Simulation summary

At the r2SCAN+rVV10 level, the band of the Si-O stretch of OH bonded to Si (mixed with the bend of OH bonded to Si; motion of the slab's own bonds; the higher in wavenumber of 2 such; 2 modes per cell) at the reacting site after the step O-H* + Si(nPr)(OMe)3 → O-Si(OMe)3* + C3H8 on amorphous SiO2 with 4.1 OH per nm² (1.5 nm² cell) (remark: one small patch, and a learned potential made the glass; the product may have lower forms) shows a mean length of the bonds involved in the stretch of 1.607 Å, a longitudinal Cartesian force constant between the bonded atoms of 29.5 eV/Å² and a proportion of the band due to the named motion of 57 %.